First-principles data

formula  space group  functional  result
La3SnO  P-1  HSE06  calculated bandgap energy 0.00 eV
Ba<sub>4</sub>Sn<sub>2</sub>F  I4/mmm  r2SCAN  formation energy from the elements -1.43 eV/atom
ZrPt<sub>9</sub>Sb<sub>2</sub>  P4/mmm  r2SCAN  5p-projected electron count per Sb site in the occupied bands 3.1; barycentre of the filled part of the Sb 5p band referenced to the Fermi energy -5.17 eV
LaRh2SnGe  P4/nmm  r2SCAN  average Bader charge of La 1.61 e; average Bader charge of Rh -0.90 e; average Bader charge of Sn 0.20 e; average Bader charge of Ge -0.01 e
Na₃BiO(OH)₄·2H₂O  No. 2  r²SCAN+rVV10  hole effective mass at 2° from the a axis 4.9 m_0; m<sub>h</sub>* (3° from b*) 26 m_0; hole effective mass perpendicular to the ab plane 46 m_0
Pt<sub>9</sub>In<sub>2</sub>Ga  P4/mmm  r2SCAN  4s-projected electron count per Ga site in the occupied bands 1.3; barycentre of the filled part of the Ga 4s band referenced to the Fermi energy -6.74 eV; 4p-projected electron count per Ga site in the occupied bands 2.1; barycentre of the filled part of the Ga 4p band referenced to the Fermi energy -4.95 eV
LaAgAuAl<sub>2</sub>  I-4m2  r2SCAN  5d-projected electron count per Au site in the occupied bands 9.6; barycentre of the filled part of the Au 5d band referenced to the Fermi energy -5.09 eV; 3p-projected electron count per Al site in the occupied bands 2.4; barycentre of the filled part of the Al 3p band referenced to the Fermi energy -2.51 eV
ScFe<sub>2</sub>Si<sub>2</sub>  Pbcm  r2SCAN  formation energy from the elements -0.57 eV/atom
KNa<sub>4</sub>BiO<sub>5</sub>  C2/m  r2SCAN  m<sub>e</sub>* 0.45 m_0
Pr<sub>2</sub>MgNi<sub>2</sub>  P4/mbm  r2SCAN  electric field gradient V<sub>zz</sub> at Mg 0.65 ×10²¹ V/m²; Mg-site field-gradient asymmetry parameter 0.00; magnitude of the Mg quadrupole coupling constant 3.12 MHz; Mg NQR frequency ν<sub>NQR</sub> (highest line) 0.937 MHz; electric field gradient V<sub>zz</sub> at Ni 3.57 ×10²¹ V/m²; Ni-site field-gradient asymmetry parameter 0.12
La<sub>8</sub>Bi<sub>3</sub>As<sub>3</sub>  C2  r²SCAN+rVV10  g(E<sub>F</sub>) 0.80 per eV per atom
SrNi<sub>2</sub>P<sub>4</sub>  Fddd  r2SCAN  shear modulus G 55.9 GPa; Young's modulus E 144 GPa; Poisson's ratio σ 0.28; ρ 4.68 g cm⁻³; bulk modulus B 110 GPa; universal elastic anisotropy (A<sub>U</sub>) 0.16
Ca<sub>2</sub>Pt<sub>3</sub>Ga<sub>4</sub>Sn  P-4m2  r2SCAN  DOS at E<sub>F</sub> with SOC 0.41 per eV per atom
Na<sub>2</sub>InPuF<sub>8</sub>  Pmmm  r2SCAN  calculated bandgap energy 0.51 eV
Mg<sub>6</sub>MnS<sub>8</sub>  Fm-3m  r2SCAN  bulk modulus B<sub>0</sub> 71 GPa
FeV<sub>5</sub>(PO<sub>4</sub>)<sub>6</sub>  P1  r²SCAN+U  average Bader charge of Fe 2.04 e; average Bader charge of V 2.06 e; average Bader charge of P 3.90 e; average Bader charge of O -1.49 e